Simulation summary

We ran RPBE//r2SCAN+rVV10 on the etch step (*O)3Si(OH) + HF(g) + H2O(g) → (*O)2SiF(OH) + *OH + H2O(g) (HF breaking the Si-O back bond, with H2O as the proton's relay) on a-SiO2 (1.4 free OH nm⁻²) (reaction site: Si, initial bonds to O: 1.62, 1.63, 1.65 and 1.66 Å, bond broken: 1.66 Å, cell area: 1.45 nm²) (remark: r2SCAN+rVV10 missed its lab check on barriers; a lower adsorbed state, with the proton already passed, may exist; one patch of a glass that a learned potential made; one site of one small amorphous model; the surface is metastable, as it has a lower form) and found that its activation barrier relative to the adsorbed reactants is 0.96 eV.

We ran HSE06-D3(BJ)//r2SCAN+rVV10 on the reaction O-H* + O-SiH2(NHtBu)* → (O)2SiH2* + tBuNH2 (later ligand exchange; following O-H* + SiH2(NHtBu)2 → O-SiH2(NHtBu)* + tBuNH2; the grafted Si is bonded to one O of the surface) on hydroxylated α-Al2O3(0001), with 15.3 bridging OH per nm² (1.37 nm² cell) (remark: r2SCAN+rVV10 missed its lab check on barriers; a higher saddle may lie on the way) and found that its forward reaction barrier, E_a,fwd is 0.85 eV.